Computed values

We ran PBE on Ba₃Ti₃O₈ (C2/m) (uniaxially strained by +2% along [100]) and found that its atomic volume is 14.6 A^3/atom. We ran PBE+D3(BJ) on ordered Bi₂S₁.₅Te₁.₅ (Cm) and found that its m_e* is 0.27 m0. We ran WC on KBaTi₂O₆ (P4/mmm) ((001) biaxial strain, ε_∥ = +2.4%, ε_⊥ = 0) and found that its electronic DOS in a window of about ±0.2 eV centered on the Fermi energy is 0.489 states/eV per atom. We ran r2SCAN+rVV10 on VO (Pm3̄m) and found that its electronic DOS in a window of about ±0.2 eV centered on the Fermi energy is 0.549 states/eV per atom. When HfNBr (Pmmn) (under an applied pressure of 8 GPa) is calculated with GW (G₀W₀@PBE), the calculated minimum vertical band gap is 3.224 eV. We ran PET-MAD-S 1.6+D3(BJ) (machine-learned potential) on Ga₄P₂AsSb (I4̄) and found that its lowest optical phonon frequency at Γ (imaginary shown as negative) is 79.38 cm⁻¹. When ZrGeTe (P4/nmm) is calculated with MACE-MPA-0 (machine-learned potential) (remark: doubtful: it relaxed to a cell whose proportions differ from the given one's by over 8%), the elastic constant C44 is 72.36 GPa, the Poisson's ratio (Hill) is 0.198, the polycrystalline longitudinal sound velocity is 4.908 km/s, the polycrystalline transverse sound velocity is 3.011 km/s and the Debye temperature (elastic) is 355.2 K. When BaPbZr2O6 (Amm2) (-1% biaxial strain in the (100) plane) is calculated with GLLB-SC, the m_e* is 0.83 m0. We ran PBEsol on ordered Mg₀.₅Zn₀.₅O (P6̄m2) and found that its static k value is 11.4. We ran GW (G₀W₀@PBE) on ordered Si₀.₅Ge₀.₅ (P6̄m2) and found that its calculated minimum vertical band gap is 1.106 eV. When Au₂In₂SSe₃ (C2) is calculated with LDA, the E_f is -0.29 eV/atom. We ran PBEsol on a 2D slab of ZnSnBr₆ (with the lattice vectors of ZnGeBr₆) and found that its IP is 6.92 eV. When Mn₂AuGa (P4/mmm) is calculated with PBE, the electronic DOS in a window of about ±0.4 eV centered on the Fermi energy is 0.595 states/eV per atom and the largest on-site spin moment is 3.513 μB. We ran PBE0@PBE on β-PtI₂ (P2₁/c) (shear strain of +1.5% between the [100] and [010] directions) and found that its calculated band gap is 2.40 eV. We ran LDA on WAg (Pm3̄m) (under an applied pressure of 8 GPa) and found that its electronic DOS in a window of about ±0.2 eV centered on the Fermi energy is 1.166 states/eV per atom and its avg. Fermi velocity v_F is 4.139 10⁵ m/s. We ran PBE on Cu₂InAlO₄ (P3̄m1) (remark: without LO-TO splitting) and found that its highest optical phonon frequency at Γ is 719 cm⁻¹. We ran r2SCAN on AgGaSeTe (P4/mmm) and found that its electronic DOS in a window of about ±0.2 eV centered on the Fermi energy is 0.406 states/eV per atom and its avg. Fermi velocity v_F is 8.383 10⁵ m/s. We ran MACE-MPA-0 (machine-learned potential) on ordered In₀.₂₅Ga₀.₇₅P (R3m) and found that its atomic volume is 22.3 A^3/atom. We ran LDA on Sc₄Co₇Ge₆ (Im3̄m) (uniaxially strained by -0.8% along [111]) and found that its a-axis length is 7.650 Å, its density is 7.628 g cm⁻³, its mean NN distance is 2.449 Å, its minimum first-shell coordination distance d_min of Ge is 2.367 Å, its maximum first-shell Ge–neighbour separation r_max is 2.419 Å and its mean ε_trans is 0.187 %. As measured, unstrained Sc4Co7Ge6 (U4Re7Si6 type, Im-3m) has a = 7.85 Å. We ran PBEsol on HfSnO₄ (I4₁/a) and found that its atomic volume is 11.2 A^3/atom. We ran GFN1-xTB (tight binding) on AlGa₇PAs₇ (Cm) and found that its atomic volume is 23.5 A^3/atom. When rutile FeF₂ is calculated with PBE, the K_0 is 96 GPa. In experiments on it, the bulk modulus is 99.6 GPa (rutile, isothermal, ultrasonic). We ran PBE+D3(BJ) on bayerite H3AlO3 (P21/c) (-3% biaxial strain in the (100) plane) and found that its a-axis length is 4.760 Å, its lattice parameter b is 8.399 Å, its lattice parameter c is 4.912 Å, its density is 2.723 g cm⁻³, its mean NN distance is 1.110 Å and its minimum first-shell coordination distance d_min of O is 0.981 Å. In experiments on unstrained H3AlO3 (phase not stated), the density is 2420 kg/m³ (298 K). We ran PBE on t-HfO₂ ((110) biaxial strain, ε_∥ = -3%, ε_⊥ = 0) and found that its mean NN distance is 2.059 Å, its minimum first-shell coordination distance d_min of Hf is 2.059 Å and its maximum first-shell Hf–neighbour separation r_max is 2.059 Å.